DFT results

## Ca2SnTe3 (space group P-3m1, #164)
PBEsol results
elastic constant C13: 31.73 GPa
elastic constant C33: 66.21 GPa
elastic constant C44: 36.43 GPa
Poisson's ratio (Voigt–Reuss–Hill average): 0.254
longitudinal sound velocity vl (polycrystalline): 3.832 km/s
polycrystalline shear wave velocity: 2.202 km/s

## RbZnInCl6 (space group P312, #149)
optPBE-vdW results
elastic constant C13: 15.08 GPa
elastic constant C33: 18.08 GPa
elastic constant C44: 9.19 GPa
Poisson's ratio (Voigt–Reuss–Hill average): 0.332
longitudinal sound velocity vl (polycrystalline): 3.213 km/s
polycrystalline shear wave velocity: 1.613 km/s